Computed values

Q: What does r²SCAN+rVV10 give for Ba-doped polar orthorhombic Hf0.5Zr0.5O2 (Pca2₁) with Ba on 6.25% of cation sites and charge-compensating vacancies on 3.12% of O sites ((001) film at -2% biaxial strain, one quasi-random Hf15Zr15Ba2O62 cell)?
A: The effective number of nearest neighbors of Ba is 6.7, the mean bond length of barium atoms is 2.591 Å, the effective number of nearest neighbors of Hf is 6.6, the mean bond length of hafnium atoms is 2.112 Å, the effective number of nearest neighbors of Zr is 6.5 and the mean bond length of zirconium atoms is 2.125 Å.

Q: What does r²SCAN+rVV10 give for P42/nmc-phase ZrO2 whose cation sites are 9.38% Ba and whose O sites are 4.69% vacant, the vacancies compensating the dopant (stress-free, one quasi-random Zr29Ba3O61 cell) (remark: the tetragonal cell is distorted, and is tetragonal only on average)?
A: The effective number of nearest neighbors of Ba is 7.3, the mean bond length of barium atoms is 2.608 Å, the effective number of nearest neighbors of Zr is 6.6, the mean bond length of zirconium atoms is 2.150 Å, the effective number of nearest neighbors of O is 3.3 and the mean bond length of oxygen atoms is 2.157 Å.

Q: What does r²SCAN+rVV10 give for polar orthorhombic (Pca21) Hf0.5Zr0.5O2 with Ba on 3.12% of the cation sites and compensating vacancies on 1.56% of the O sites (stress-free, one quasi-random Zr16Hf15BaO63 cell)?
A: The effective number of nearest neighbors of Ba is 7.0, the mean bond length of barium atoms is 2.596 Å, the effective number of nearest neighbors of Hf is 6.7, the mean bond length of hafnium atoms is 2.129 Å, the effective number of nearest neighbors of Zr is 6.6 and the mean bond length of zirconium atoms is 2.144 Å.

Q: What does r²SCAN+rVV10 give for Hf0.5Zr0.5O2 with the monoclinic P21/c structure, Ba acceptors on 3.12% of the cation sublattice, O-site vacancies (1.56%) providing charge compensation (clamped to the polar phase's (001) plane at -3% biaxial strain, in its own lowest orientation, one quasi-random Zr16Hf15BaO63 cell)?
A: The effective number of nearest neighbors of Ba is 5.9, the mean bond length of barium atoms is 2.539 Å, the effective number of nearest neighbors of Hf is 6.5, the mean bond length of hafnium atoms is 2.100 Å, the effective number of nearest neighbors of Zr is 6.5 and the mean bond length of zirconium atoms is 2.112 Å.

Q: What does r²SCAN+rVV10 give for P42/nmc-phase HfO2 whose cation sites are 3.12% Ba and whose O sites are 1.56% vacant, the vacancies compensating the dopant (clamped to the polar phase's (001) plane at 0% biaxial strain, in its own lowest orientation, one quasi-random Hf31BaO63 cell) (remark: the tetragonal cell is distorted, and is tetragonal only on average)?
A: The effective number of nearest neighbors of Ba is 8.3, the mean bond length of barium atoms is 2.639 Å, the effective number of nearest neighbors of Hf is 6.6, the mean bond length of hafnium atoms is 2.133 Å, the effective number of nearest neighbors of O is 3.3 and the mean bond length of oxygen atoms is 2.138 Å.

Q: What does r²SCAN+rVV10 give for perovskite SrTiO3 with 4 Sr replaced by Ba in a supercell of 8 formula units (one quasi-random cell, (001) film clamped to the lattice of LaNiO3, space group P42mc) (remark: not checked against measurements; functionals give different forms of the perovskite cell; for one orientation of the dopants)?
A: The effective number of neighbours coordinating barium is 11.6, the largest deviation of Ba from its ideal lattice site is 0.19 Å, the avg. bond distance for Ti is 1.896 Å, the shortest Ti–X bond (X = any bonded atom) is 1.810 Å, the effective number of neighbours coordinating titanium is 5 and the largest deviation of Ti from its ideal lattice site is 0.28 Å.

Task: estimate the r²SCAN+rVV10 result for ZrO2 with the monoclinic P21/c structure, Ba acceptors on 6.25% of the cation sublattice, O-site vacancies (3.12%) providing charge compensation (clamped to the polar phase's (001) plane at -2% biaxial strain, in its own lowest orientation, one quasi-random Zr30Ba2O62 cell).
Answer: effective number of nearest neighbors of Ba 5.9, mean bond length of barium atoms 2.571 Å, effective number of nearest neighbors of Zr 6.4, mean bond length of zirconium atoms 2.121 Å, effective number of nearest neighbors of O 3.2 and mean bond length of oxygen atoms 2.122 Å

Task: estimate the r²SCAN+rVV10 result for P42/nmc-phase ZrO2 whose cation sites are 6.25% Ba and whose O sites are 3.12% vacant, the vacancies compensating the dopant (stress-free, one quasi-random Zr30Ba2O62 cell) (remark: the tetragonal cell is distorted, and is tetragonal only on average).
Answer: effective number of nearest neighbors of Ba 8.2, mean bond length of barium atoms 2.647 Å, effective number of nearest neighbors of Zr 6.6, mean bond length of zirconium atoms 2.148 Å, effective number of nearest neighbors of O 3.3 and mean bond length of oxygen atoms 2.153 Å